Calculated properties

1. Ag(111) (clean surface), ordered monolayer of the phosphonic acid C11H23O3P (R-PO(OH)2 → RPO3H* + ½ H2, R = undec-10-enyl): BEEF-vdW on rev-vdW-DF2 geometries (remark: not checked against measurements; a small difference, which magnifies errors) ΔE per added molecule (3.47 → 3.97 molecules/nm², ΔE < 0 favorable) -1.7 eV, ΔE per added molecule (3.97 → 4.63 molecules/nm², ΔE < 0 favorable) 0.0 eV
2. adsorbate-free monoclinic HfO2(001) surface, ordered monolayer of the phosphonic acid C6H2F5O3P (R-PO(OH)2 → RPO3H* + H*, R = pentafluorophenyl, H* on a surface anion): optB88-vdW on rev-vdW-DF2 geometries (remark: not checked against measurements; the surface may rebuild to a lower form; a small difference, which magnifies errors; at one density or more, protons moved, so the layer isn't quite the equation's product; at one density or more, includes a rearrangement of the surface; at one density or more, the reference surface relaxed to a lower form) ΔE per added molecule (1.90 → 2.53 molecules/nm², ΔE < 0 favorable) -3.2 eV
3. bare rutile TiO2(110), ordered monolayer of the sulfonic acid C12H26O3S (R-SO3H → RSO3* + H*, R = dodecyl, H* on a surface anion): rev-vdW-DF2 (remark: not checked against measurements; sensitive to the slab's thickness; a small difference, which magnifies errors) ΔE per added molecule (2.61 → 3.49 molecules/nm², ΔE < 0 favorable) -2.3 eV
4. bare Rh(111), ordered monolayer of the alkyne C12H5F17 (R-C≡CH → RCC* + ½ H2, R = 1H,1H,2H,2H-perfluorodecyl): rev-vdW-DF2 (remark: not checked against measurements; a small difference, which magnifies errors) ΔE per added molecule (2.30 → 2.68 molecules/nm², ΔE < 0 favorable) -3.0 eV, ΔE per added molecule (2.68 → 3.22 molecules/nm², ΔE < 0 favorable) -2.5 eV
5. bare RuAl(110), ordered monolayer of the thiol C6HF5S (R-SH → RS* + ½ H2, R = pentafluorophenyl): r²SCAN+rVV10 on rev-vdW-DF2 geometries (remark: not checked against measurements; r2SCAN+rVV10's magnetism here may be an artefact; a small difference, which magnifies errors; at one density or more, a packing with broken molecules is lower, so the layer may not last) ΔE per added molecule (2.66 → 3.19 molecules/nm², ΔE < 0 favorable) -2.3 eV, ΔE per added molecule (3.19 → 3.99 molecules/nm², ΔE < 0 favorable) -2.4 eV
6. Ti(0001) (clean surface), ordered monolayer of the amine C18H39N (R-NH2 → RNH2*, R = octadecyl): optB88-vdW on rev-vdW-DF2 geometries (remark: not checked against measurements; r2SCAN+rVV10's magnetism here may be an artefact; a small difference, which magnifies errors; at one density or more, without spin, though the layer may be magnetic) ΔE per added molecule (3.85 → 4.49 molecules/nm², ΔE < 0 favorable) -2.9 eV, ΔE per added molecule (4.49 → 5.39 molecules/nm², ΔE < 0 favorable) -2.6 eV
7. bare rutile SnO2(110), ordered monolayer of the sulfonic acid C18H38O3S (R-SO3H → RSO3* + H*, R = octadecyl, H* on a surface anion): BEEF-vdW on rev-vdW-DF2 geometries (remark: not checked against measurements; sensitive to the slab's thickness; a small difference, which magnifies errors; at one density or more, not every molecule is bonded to the surface) ΔE per added molecule (3.11 → 4.66 molecules/nm², ΔE < 0 favorable) -1.8 eV
8. bare rutile GeO2(110), ordered monolayer of the alcohol C8H18O (R-OH → RO* + H*, R = octyl, H* on a surface anion): BEEF-vdW on rev-vdW-DF2 geometries (remark: not checked against measurements; sensitive to the slab's thickness; a small difference, which magnifies errors; at one density or more, protons moved, so the layer isn't quite the equation's product) ΔE per added molecule (2.80 → 3.74 molecules/nm², ΔE < 0 favorable) -1.5 eV, ΔE per added molecule (3.74 → 4.20 molecules/nm², ΔE < 0 favorable) 0.8 eV